DFT results

We ran r2SCAN+rVV10 with PBEsol's Born charges and ε∞ on Al-substituted rutile TiO₂ (16-f.u. supercell, 2 Al_Ti, 1 oxygen vacancy) (lowest arrangement found, (110) film at -2% biaxial strain, space group Fmm2, the ideal rutile cell's axes a ≤ b, single domain at 0 K and fixed strain) (remark: this method missed its lab check; the rutile cell can't hold a distortion that may lower it; for one orientation of the dopants; the cell is polar, so this may be a frozen ferroelectric's response; undoped rutile TiO2 comes out much too soft) and found that its large-signal out-of-plane permittivity over ±1 MV/cm is 50.2, its field-induced polarization perpendicular to the film at 1 MV/cm, for the stiffer field polarity is 3.42 μC/cm2 and its dielectric energy storage density under 1 MV/cm perpendicular to the film for the stiffer field sign is 1.65 J/cm³.
When rutile-structured TiO₂ (film orientation: (001), strain: 25% of full match to SnO₂, space group: P42/mnm, axes: ideal rutile cell with a ≤ b, single domain, temperature: 0 K, fixed strain) is calculated with LDA (remark: the same calculation in r2SCAN+rVV10 missed its lab check; undoped rutile TiO2 comes out much too soft), the large-signal out-of-plane permittivity over ±1 MV/cm is 325, the P_ind normal to the film (E = 1 MV/cm) is 28.70 μC/cm2 and the electrostatic energy density stored at 1 MV/cm along the film normal is 11.74 J/cm³.
We ran GGA-PBEsol on a (101) superlattice of rutile TiO2 and SiO2 (1 and 3 cation planes in turn, stress-free, space group P21, the ideal rutile cell's axes, single domain at 0 K and fixed strain) (remark: the same calculation in r2SCAN+rVV10 missed its lab check; functionals disagree on how polar it is; the cell is polar, so this may be a frozen ferroelectric's response; undoped rutile TiO2 comes out much too soft) and found that its out-of-plane dielectric constant between fields of ±1 MV/cm is 16.7, its P(1 MV/cm) − P(0) normal to the layers is 1.39 μC/cm2 and its W_st (1 MV/cm, E ⊥ layers) is 0.70 J/cm³.
We ran r2SCAN+rVV10 with PBEsol's Born charges and ε∞ on Hf-doped rutile TiO₂ (1 Hf replacing Ti in 8 formula units) ((001) film biaxially strained by 0%, C2/m structure, indexed on the parent rutile cell with a ≤ b, single domain, clamped at constant strain, 0 K) (remark: this method missed its lab check; undoped rutile TiO2 comes out much too soft) and found that its large-signal out-of-plane permittivity over ±1 MV/cm is 212, its P_ind normal to the film (E = 1 MV/cm) is 18.68 μC/cm2 and its electrostatic energy density stored at 1 MV/cm along the film normal is 8.64 J/cm³.
We ran GGA-PBEsol on Hf-doped rutile TiO₂ (5 Hf replacing Ti in 8 formula units) (one quasi-random cell, stress-free, space group Imm2, the ideal rutile cell's axes a ≤ b, single domain at 0 K and fixed strain) (remark: the same calculation in r2SCAN+rVV10 missed its lab check; the cell is polar, so this may be a frozen ferroelectric's response; undoped rutile TiO2 comes out much too soft) and found that its secant permittivity along c between ±1 MV/cm is 53.6, its field-induced polarization at 1 MV/cm along the c axis is 4.66 μC/cm2 and its stored energy density at 1 MV/cm along the c axis is 2.32 J/cm³.
When a rock-salt MgO supercell with 4 of its 16 Mg atoms replaced by Ca (monodomain at 0 K and constant strain, one unstressed quasi-random configuration, SG P1, pseudocubic lattice parameters a ≤ b ≤ c) is calculated with GGA-PBEsol (remark: not checked against measurements; r2SCAN+rVV10 misses the rise in permittivity seen in real (Be,Mg)O films), the secant permittivity along c between ±1 MV/cm is 16.3, the field-induced polarization at 1 MV/cm along the c axis is 1.35 μC/cm2 and the stored energy density at 1 MV/cm along the c axis is 0.67 J/cm³.
We ran GGA-PBEsol on Ba₃Hf₂O₇ (Ruddlesden-Popper) ((001) film at +2% biaxial strain, space group Cmcm, the ideal Ruddlesden-Popper cell's axes a ≤ b, single domain at 0 K and fixed strain) (remark: not checked against measurements; functionals give different space groups) and found that its large-signal out-of-plane permittivity over ±1 MV/cm is 20.8, its P_ind normal to the film (E = 1 MV/cm) is 1.75 μC/cm2 and its electrostatic energy density stored at 1 MV/cm along the film normal is 0.88 J/cm³.
We ran GGA-PBEsol on Ba₃Ti₂O₇ (Ruddlesden-Popper) ((001) film at +2% biaxial strain, space group Fmm2, the ideal Ruddlesden-Popper cell's axes a ≤ b, single domain at 0 K and fixed strain) (remark: the same calculation in r2SCAN+rVV10 missed its lab check; the cell is polar, so this may be a frozen ferroelectric's response) and found that its large-signal out-of-plane permittivity over ±1 MV/cm is 24.3, its P_ind normal to the film (E = 1 MV/cm) is 2.06 μC/cm2 and its electrostatic energy density stored at 1 MV/cm along the film normal is 1.03 J/cm³.